Computed values

Within r2SCAN, AgHf7O16 in P1, No. 1 is found to have a density of 10.00 g/cm³, an energy above competing phases of 99 meV/atom and a cohesive energy of 7.11 eV/atom.

HgInAsSe in R3m, No. 160 was studied in HSE06 with spin-orbit coupling where it matters, averaged at 300 K, over all directions, where its mean hole mass in HSE06 equals 0.34 mₑ.

GdTaGe in P4/nmm, No. 129 was studied in r2SCAN, where its shear modulus equals 59 GPa and its Young's modulus equals 151 GPa.

SnGeO4 in Cmmm, No. 65 was studied in r2SCAN, where its density equals 6.60 g/cm³, its energy above competing phases equals 49 meV/atom and its cohesive energy equals 4.84 eV/atom.

Within r2SCAN, the (001) face of Y3Ni2Al9 in Immm, No. 71 (non-spin-polarized) is found to have a surface energy of 1.44 J/m2.

CaMnO3 in Pnma was studied in r²SCAN+U, where its largest atomic moment equals 2.53 μB, its magnetisation equals 0.00 T and its lead of parallel spins over the best other order equals -20 meV per magnetic atom. Experimentally, it has an ordered moment of 2.75 μB (orthorhombic perovskite, for Mn).

Within r2SCAN, KLa2NbO6 in C2/m, No. 12 is found to have a bulk modulus of 99 GPa.

SbO(PO4) in C2/c, No. 15 was studied in HSE06, where its computed band gap equals 4.84 eV.

The (100) surface of Sr2Ir3O8 in C2/m (slab: large) was studied in RPBE, where its adsorption energy of H by RPBE equals -0.36 eV, its adsorption energy of CH3 by RPBE equals 1.17 eV and its adsorption energy of H less that of CH3 by RPBE equals -1.53 eV.

Within r2SCAN, Zr2NiP in P21/m is found to have an energy of formation of -1.08 eV/atom.

Within rev-vdW-DF2, SrGe2 in P-3m1 is found to have an energy of formation of -0.56 eV/atom.

The (100) face of Th3Si2 in P4/mbm, No. 127 was studied in r2SCAN, where its work function equals 2.92 eV.

Within r2SCAN, Zr2AlC MAX phase in P63/mmc, No. 194 is found to have a surface energy of the lowest termination of the easiest face at the C-rich limit of 1.92 J/m² and a work function of the lowest termination of the easiest face at the C-rich limit of 4.51 eV.

Within r2SCAN, K2HgGeTe4 in I-42m, No. 121 is found to have a density of 5.25 g/cm³, an energy above competing phases of -10 meV/atom and a cohesive energy of 2.53 eV/atom.

Within r2SCAN, SrB4O7 in Pmn21 is found to have a depth of the self-trapped hole's level of 2.49 eV and a hole self-trapping energy of 1.018 eV.

Within r2SCAN, the (311) surface of cubic Laves phase SrPd2 in Fd-3m is found to have a work function of 3.16 eV.